Simulation summary

(101)-oriented alpha-cristobalite SiO$_{2}$ with 4.9 Q3 Si-OH surface sites per nm², band of the bend of OH bonded to Si (mixed with the Si-O stretch of OH bonded to Si; motion of the slab's own bonds; the lower in wavenumber of 2 such; one mode per cell) at the reacting site before the step O-SiMe3* + [AlMe2(OiPr)]2 → O-Al2Me3(OiPr)2* + SiMe4 (earlier: SiMe3(NMe2) binds at O-H and loses NMe2 as HNMe2), lateral cell size 1.6 nm² by rev-vdW-DF2 (remark: not checked against measurements) → IR intensity per cell with the field normal to the surface 0.2 km/mol
the reaction AlH3(N(CH3)3)* → AlH3* + N(CH3)3* on Al-terminated γ-TiAl(110) precovered with 3.7 CH3CH(CH3)O per nm², 1.37 nm² cell by optB88-vdW//rev-vdW-DF2 (remark: the same calculation in rev-vdW-DF2 missed its lab check on clean surfaces' barriers; the layer rearranges into a higher form than its reference, and a lower one may exist; the search may have missed a lower arrangement of the layer; the barrier may be far too high, as the top wasn't joined to the reactant; no saddle, as the path falls straight to the products) → maximum energy along the proposed reaction path, relative to the gas-phase reactant 0.13 eV
hydrogenated amorphous silicon carbide (SiC:H) with 42% H (modelled as Si40C44H60), reaction Si-CH3 + HBr → Si-Br + CH4 of one molecule with one Si-CH3 bond, at one 1.89 Å bond picked for a low product, with the attacked Si bonded to 4 C, and the leaving C to 3 H and 1 Si at angles of 104°, 109° and 122° to the bond by PBE0-D3(BJ) on r2SCAN+rVV10 geometries (remark: the glass is a bond-switching model) → computed E$_{LUMO}$ − E$_{HOMO}$ at Γ for the starting cell without the molecule 4.32 eV, computed Γ-point electronic gap of the cell in the initial state (molecule in place, not yet reacted) 4.31 eV, computed E$_{g}$ (supercell, Γ, product state) 4.33 eV
BaTiO$_{3}$ (perovskite, 8 f.u. cell, 3 Nd in place of Ba, 3 Al in place of Ti), SQS, no configurational averaging, zero stress, space group: P1, pseudocubic axes: a ≤ b ≤ c by LDA (remark: not checked against measurements; includes local shifts around the defects) → avg. Ti polar shift ∥ a 0.019 Å, site-averaged Ti polar displacement δ$_{b}$ 0.004 Å, average c-axis polar displacement of titanium atoms 0.026 Å
hexagonal gallium nitride, complex formed by fluorine at an interstitial site and beryllium at the gallium position, charge 0, C1 symmetry, atom: the defect's F, with 1 N and 1 Be as neighbours by r2SCAN → maximum eigenvalue of the atom's 3×3 on-site Hessian block (all other atoms frozen) 23.9 eV/Å², second-largest eigenvalue of the single-atom Hessian (all other atoms frozen) 6.25 eV/Å², smallest eigenvalue of the on-site force-constant matrix with all other atoms held fixed 2.63 eV/Å²
an isolated pair of neutral Ta and Pb atoms, lowest electronic state found, relative to the separate atoms by scalar-relativistic ωB97M-V (remark: not checked against measurements) → V(r = 0.45 Å) 7881.0 eV, V(r = 0.5 Å) 5493.8 eV, V(r = 0.6 Å) 2824.2 eV, V(r = 0.7 Å) 1569.6 eV, V(r = 0.8 Å) 912.7 eV, V(r = 0.9 Å) 550.7 eV
Hf_Si substitutional defect near the interface of Hf$_{0.5}$Zr$_{0.5}$O$_{2}$(100) in its orthorhombic phase on amorphous SiO$_{2}$, at a depth of 1.0 Å in amorphous SiO$_{2}$ from interface 2, 5-fold coordinated by O by HSE06 (remark: one site in one model; a metastable level; this method missed its lab check) → (+1/0) charge transition level above the VBM of orthorhombic Hf$_{0.5}$Zr$_{0.5}$O$_{2}$ 1.28 eV, E$_{C}$ − ε(+1/0) for orthorhombic Hf$_{0.5}$Zr$_{0.5}$O$_{2}$ 4.29 eV, thermodynamic transition level ε(+1/0) relative to the valence band maximum of amorphous SiO$_{2}$ 1.76 eV, CTL (+1/0) depth below the a-SiO$_{2}$ CBM 5.71 eV
amorphous AlOF, ligand transfer F* + Zn(C2H5)2 → C2H5* + ZnF(C2H5), which hands C2H5 to a top Al atom (originally bonded to 4 F and 2 O), 1.39 nm² cell by RPBE//r2SCAN+rVV10 (remark: not checked against measurements; one site of one small amorphous model; the ligand ends on another atom; the starting site has a lower form) → ΔE$_{r}$ from isolated reactants to desorbed products 1.33 eV, E$_{des}$ of the gaseous product -0.30 eV
a-In–Ga–Zn–O with cation ratio In:Ga:Zn = 2:1:2, Zn atom (bonded to 4 O at 1.92 to 2.05 Å), defect-free, melt-quenched sample 7 by r2SCAN (remark: such values missed their lab check; a learned potential made the glass) → ⁶⁷Zn NMR quadrupolar coupling parameter C_Q 23.9 MHz, EFG asymmetry parameter η 0.28
bare (110)-oriented In$_{0.5}$Ga$_{0.5}$As substrate, etch step *GaCl + HCl(g) → *GaCl-Cl + H (on 1 As), where Cl is shared with In (HCl splitting its H-Cl bond; once the site has reacted with 1 HCl), periodic slab with a lateral area of 1.46 nm² by rev-vdW-DF2//r2SCAN+rVV10 (remark: not checked against measurements; a barrierless path may exist; the alloy is an ordered stand-in; the molecule first splits at other atoms) → kinetic barrier relative to an intermediate state 0.45 eV, transition-state energy minus the sum of the isolated reactant energies -0.35 eV, back-reaction barrier from an intermediate 0.40 eV
amorphous In-Ga-Zn oxide (In:Ga:Zn = 2:1:1), Zn atom (bonded to 4 O; 3.96 Å from the defect) at an O vacancy with one H 2.2 Å away (charge -1; as H on metal; the missing O was bonded to 1 In and 2 Ga; the metals nearest to the vacant site are Ga at 1.0 Å, Ga at 1.8 Å, In at 2.7 Å, In at 3.0 Å and Zn at 3.4 Å) by HSE06 on r2SCAN geometries (remark: such values missed their lab check; a learned potential made the glass; metals trap two of the electrons, and in HSE06 such forms are almost never as stable as charge +1; the sign means little, as η is near 1) → ⁶⁷Zn NMR quadrupolar coupling parameter C_Q -20.4 MHz
wurtzite aluminum nitride, complex formed by a vacant aluminum site and yttrium at the aluminum position, charge -1, spin 1, about Cs symmetry, nucleus: Al with 4 N at 1.78 to 1.92 Å, 3.14 Å from the atom with the most spin, mean of 2 alike by HSE06 (remark: the isotropic part lacks core polarization) → smallest-magnitude principal value of the ²⁷Al hyperfine tensor -2.30 MHz, aluminum-27 A-tensor principal value ranked second by magnitude -3.07 MHz, largest-magnitude principal value of the ²⁷Al hyperfine tensor -3.73 MHz
loss of one O atom from adsorbed O$_{3}$ to the Ru(10$\bar{1}$5) surface, leaving O$_{2}$* and O*, at an oxygen precoverage of 8.9 atoms per nm², simulation cell of 1.35 nm² in the surface plane by r2SCAN+rVV10//rev-vdW-DF2 (remark: the same calculation in rev-vdW-DF2 missed its lab check on clean surfaces' barriers; an adsorbed state may be short-lived; it may split as it lands; the layer rearranges into a higher form than its reference, and a lower one may exist; the search may have missed a lower arrangement of the layer; the barrier may be far too high, as the top wasn't joined to the reactant; no saddle, as the path falls straight to the products) → proposed-path barrier height above the adsorbed initial state 0.41 eV
monoclinic zirconia in P2$_{1}$/c, complex formed by yttrium at the zirconium position and tantalum at the zirconium position, charge +1, spin 1/2, about C1 symmetry, nucleus: Zr with 7 O at 2.03 to 2.34 Å, 2.17 Å from the atom with the most spin by PBEsol on HSE06 geometries (remark: the isotropic part is numerically unsure by about 3 MHz; the isotropic part lacks core polarization) → a$_{iso}$(⁹¹Zr) 6.95 MHz
a-In–Ga–Zn–O with cation ratio In:Ga:Zn = 1:3:2, Ga atom (bonded to 4 O and 1 H; to 4 O without the defect; 1.92 Å from the defect) at interstitial H (charge -1; as H on metal; nearest metals Zn at 1.6 Å, Ga at 1.9 Å, Ga at 2.7 Å, Zn at 2.7 Å and Zn at 3.6 Å) by LAK on r2SCAN geometries (remark: such values missed their lab check; a learned potential made the glass; usually not the lowest form at this charge) → C_Q(⁷¹Ga) -27.7 MHz
rutile germanium dioxide, palladium at the germanium position, total magnetization (μB): 0 for q = 0, 1 for q = -1 by HSE06 (remark: such energies were too low in their lab check) → vertical defect-to-conduction-band transition energy, initial charge -1 1.93 eV, vertical transition energy for radiative hole capture, initial charge state -1 1.84 eV